We ran HSE03 on the (110) surface of SrAuAs (space group I41md) (4.6 Å film) and found that its calculated smallest direct gap is 0.452 eV.
When Ta incorporated on the Zr sublattice (site 4 of 4) in Sr4Zr4O11 (space group P1, no. 1) (sublattice concentration 1/8) is calculated with HSE06 (remark: doubtful), the net spin moment of the cell is 0.000 μB and the largest spin moment on one atom is 0.000 μB.
Measurements on CsH2N (P4/nmm) find a density of 3.7 g/cm³. We ran HSE06 on CsH2N (space group P21/m, no. 11) and found that its lattice constant a is 5.214 Å, its lattice constant b is 4.329 Å, its lattice constant c is 6.762 Å, its density is 3.297 g/cm³, its mean distance to the nearest neighbour is 1.539 Å and its β of the conventional cell is 100.7 °.
When the Fr2TaCl6 (111) surface (space group Fm-3m, no. 225) (6.0 Å slab) is calculated with r2SCAN, the density of states within about 0.2 eV of the Fermi level is 1.418 states/eV per atom.
We ran r2SCAN on the FeNiSe4 (010) surface (space group P21/c, no. 14) (11.6 Å slab) (remark: doubtful) and found that its density of states within about 0.2 eV of the Fermi level is 0.366 states/eV per atom, its spin polarisation near the Fermi level is 19.54 % and its largest spin moment on one atom is 1.804 μB.
When the YSO (110) surface (space group Cmce, no. 64) (5.1 Å slab) is calculated with LDA, the electron affinity is 2.64 eV.
We ran PBEsol on the (010) surface of InAl4PAs4 (space group Cm) (8.1 Å film) and found that its electron affinity is 4.25 eV.
When a neutral Yb vacancy in YbBi2O4I (space group P4/mmm, no. 123) (cell size N_atoms = 32) is calculated with r2SCAN, the mean outward shift of the defect site's first shell of neighbours is 0.177 Å and the largest shift of a host atom is 0.180 Å.
We ran r²SCAN+rVV10 on an ultrathin sheet of InAlCl6 (space group C2, no. 5) (2-layer stack) and found that its electron affinity is 3.75 eV.
When a neutral Co vacancy in RuCo2PtAl4 (space group R-3m) (32-atom cell, from the pure elements) is calculated with PBEsol (remark: doubtful), the formation energy is 1.08 eV.
When Sb incorporated on the Pb sublattice (site 1 of 2) in Pb7SnS8 (space group I4/mmm, no. 139) (sublattice concentration 1/14) is calculated with r²SCAN+rVV10, the calculated widest gap near the Fermi level is 0.345 eV and the calculated gap between filled and empty levels is 0.000 eV.
We ran PBEsol on a neutral Sr vacancy in BaSrAu4 (space group P6/mmm, no. 191) (supercell size: 24 atoms, reference: pure elements) and found that its formation energy is 3.47 eV.
When Ba2Mg6Si3 (space group P-62m, no. 189) is calculated with SCAN+rVV10, the reflectance at 589 nm is 50.95 %, the refractive index at 589 nm is 4.281, the extinction coefficient at 589 nm is 2.650, the refractive index at 193 nm is 0.613 and the extinction coefficient at 193 nm is 1.670.
When Cs3Cd3SCl5Br3 (space group Cm, no. 8) (long dopant–dopant distance) is calculated with evGW0@r²SCAN, the calculated widest gap near the Fermi level is 3.302 eV and the calculated gap between filled and empty levels is 3.302 eV.
When a neutral As vacancy in In2Ga2P3As (space group Fmm2) (32-atom cell) is calculated with HSE06, the calculated widest gap near the Fermi level is 0.676 eV, the calculated gap between filled and empty levels is 0.142 eV, the net spin moment of the cell is 1 μB and the largest spin moment on one atom is 0.102 μB.
We ran r2SCAN on Bi incorporated on the Te sublattice (next to 1 In and 2 Sc) in ScInTe3 (space group Cc, no. 9) (sublattice concentration 1/18) (remark: doubtful: it includes the strain energy of another functional's geometry) and found that its substitution energy is 1.99 eV.
We ran SCAN0 on a neutral In vacancy in RaIn2P2 (space group P63/mmc, no. 194) (cell size N_atoms = 30) and found that its net spin moment of the cell is 1 μB and its largest spin moment on one atom is 0.128 μB.
We ran r²SCAN+D4 on a neutral Zn vacancy (site 3 of 5) in Mg2HgZn5S8 (space group P3m1, no. 156) (cell size N_atoms = 64) (remark: doubtful: the cell isn't fully relaxed) and found that its net spin moment of the cell is 2 μB and its largest spin moment on one atom is 0.299 μB.
We ran r2SCAN on the FeCoNi2 (10-10) surface (space group P-3m1, no. 164) (8.5 Å slab) and found that its work function is 4.88 eV.
We ran HSE06 on the Zr2TaC2N (11-20) surface (space group P3m1, no. 156) (6.5 Å slab) and found that its work function is 3.24 eV.
When Cd incorporated on the Cu sublattice in LiLa2CuO2S2 (space group P-4m2, no. 115) (sublattice concentration 1/4) is calculated with SG4, the substitution energy is 1.61 eV.
When the (100) surface of LuCoH3 (space group Cmcm) (7.1 Å film) is calculated with PBEsol+DMFT, the largest lasting moment of a d shell in the paramagnet is 0.432 μB and the largest instantaneous moment of a d shell is 1.457 μB.
We ran PBEsol on the Sc2RuIr (110) surface (space group Fm-3m, no. 225) (9.0 Å slab) and found that its surface energy is 2.26 J/m2.
When the (001) surface of CoGeTe (space group Pbca) (11.0 Å film) is calculated with HSE06, the mean distance to the nearest neighbour is 2.381 Å, the distance between the film's outermost nuclei is 9.424 Å and the shortest distance between two atoms is 2.269 Å.